First-principles data

When InZr4Ge7 (Pmm2, no. 25) is calculated with DFT (r2SCAN), the E_f is -0.55 eV per atom. When Zr3SnO8 (P2) is calculated with DFT (r2SCAN), the E_f is -3.23 eV per atom. When Cd2PdCa (Pnma, no. 62) is calculated with DFT (r2SCAN), the atomic volume is 22.3 Å³ per atom. We ran DFT (r2SCAN) on calcium thiogallate (Cccm, no. 66) and found that its crystallographic density Dx is 3.29 g/cm^3, its signed distance to the hull of all other phases (positive above) is 19 meV/atom and its E_coh per atom is 4.08 eV per atom. We ran r2SCAN+rVV10 on the (110) surface plane of AuCs4 (Cmmm, no. 65) and found that its E_surf is 0.10 J m-2. We ran r2SCAN+rVV10 on the (112) surface of ZrMoAl6 (P4/mmm) and found that its work function is 4.15 eV. We ran DFT (r2SCAN) on PbAu3Pd6 (P21/m, no. 11) and found that its shear modulus is 34 GPa and its tensile modulus is 95 GPa. When ZnGeTeO6 (P42nm, no. 102) is calculated with an optimally tuned hybrid (PBE-based), the tuned short-range exact-exchange mixing parameter is 26.0 % and the quadratic spread of the Wannier function used to tune the functional is 0.80 Å². We ran hybrid DFT (HSE06) on NiSnB2O6 (R-3, no. 148) and found that its E_f is -2.08 eV per atom. We ran the study of adsorption in HSE06+D4 (starting from r2SCAN's structures) on the (111) surface plane of rhodium (Fm-3m, no. 225) (slab: large) and found that its CO adsorption energy (HSE06+D4) is -2.33 eV. When Ce2SeS (P4/mmm) is calculated with DFT (r2SCAN) (remark: the magnetic order is undecided), the maximum local moment m_max is 1.06 μ_B, the magnetization is 0.00 T and the absolute value of the spin polarization at EF is 0.00 %. When a Cl interstitial defect (Cl_i) in pyrite-type nickel diphosphide is calculated with DFT (r2SCAN) (remark: with one P atom pushed out of its site, with the framework broken), the single-atom chlorine binding energy in the host is -3.70 eV. We ran r2SCAN+rVV10 on AlZnON (Pmn21, no. 31) and found that its E_f is -1.73 eV per atom. We ran r2SCAN+rVV10, without spin-orbit coupling, averaged at 300 K, over all directions on RhSc3O6 (R-3, no. 148) and found that its average hole effective mass is 3.58 m_e. We ran DFT (r2SCAN) on Ba2Cu2ZrS5 (C2/m) and found that its crystallographic density Dx is 4.86 g/cm^3, its signed distance to the hull of all other phases (positive above) is -43 meV/atom and its E_coh per atom is 4.90 eV per atom. We ran DFT (r2SCAN) on CuPd3Ca4 (Pmm2, no. 25) and found that its E_f is -0.55 eV per atom. We ran DFT (r2SCAN) on the (01-12) surface plane of Zn6Nb7 (R-3m, no. 166) and found that its work function is 4.23 eV. When β-bismuth tetratitanate is calculated with r2SCANh, the E_f is -2.77 eV per atom. When ZnGa2GeN4 (Pmn21) is calculated with r2SCAN+rVV10, the E_f is -0.56 eV per atom. We ran r2SCANh on Ag4BiIn3Se8O32 (C2/m, no. 12) and found that its atomic volume is 14.9 Å³ per atom. When the (331) surface plane of D03 W3Ta is calculated with DFT (r2SCAN), the work function is 4.41 eV. We ran DFT (r2SCAN) on WInO4 (P2/c, no. 13) and found that its crystallographic density Dx is 8.33 g/cm^3, its signed distance to the hull of all other phases (positive above) is 73 meV/atom, its E_coh per atom is 5.63 eV per atom and its total DOS at the Fermi energy is 0.26 per eV per atom. When Bi3SbS6 (P21/m, no. 11) is calculated with r2SCAN+D4, the bulk modulus is 33 GPa. We ran DFT (r2SCAN) on a neutral vacancy on the Sn sublattice (V_Sn) in SnInO2 (R-3m, no. 166) (Sn-rich) and found that its formation energy E_f is 1.07 eV. When the (010) surface plane of GaGd (Cmcm, no. 63) is calculated with DFT (r2SCAN), the E_surf is 0.83 J m-2. When the (101) surface plane of CrNi2Se4 (Cm, no. 8) (slab: large) is calculated with DFT (r2SCAN), the E_ads(F) from r2SCAN is 0.075 eV. We ran hybrid DFT (HSE06) on strontium orthoborate (R-3c, no. 167) and found that its calculated Eg (direct) is 6.44 eV and its calculated band gap with SOC is 6.40 eV. We ran B3LYP on AlGa31O48 (R3, no. 146) and found that its calculated electronic band gap is 4.70 eV. When a Li dopant on a Zn site (Li_Zn) in orthorhombic zinc tin nitride (Pna21, no. 33) is calculated with the study of a defect (r2SCAN, against HSE06's band edges), the E_form (mid-gap Fermi level, growth conditions favoring the defect) is 1.86 eV and the ΔHf of the defect at EF = E_VBM + Eg/2 on its energetically preferred site, in its most favorable growth limit is 1.86 eV. We ran DFT (r2SCAN) on a neutral vacancy on the Pt sublattice (V_Pt) in GaPt3Ca2 (R-3m, no. 166) (Pt-rich) and found that its formation energy E_f is 2.50 eV. We ran r2SCAN+rVV10 on BiRhPu (Pnma, no. 62) and found that its magnetization M is 0.00 μ_B/atom. When Ca2Ta2O7 (P21/c) is calculated with hybrid DFT (HSE06), the calculated Eg (direct) is 5.98 eV.